Calculated properties

Formula; System; Theory; Remark; Quadrupole coupling C_Q of ¹⁷O [MHz]
indium gallium oxide (amorphous, 1 In per 1 Ga); "O atom (bonded to 1 In and 2 Ga; to 2 In and 2 Ga without the defect; 2.27 Å from the defect) at an O vacancy (charge +2; the missing O was bonded to 1 In and 2 Ga; nearest metals Ga at 1.8 Å, In at 2.3 Å, Ga at 2.7 Å, Ga at 2.8 Å and In at 3.2 Å)"; HSE06 on r²SCAN geometries; "such values missed their lab check; a learned potential made the glass; includes a lasting rearrangement of the glass"; -3.69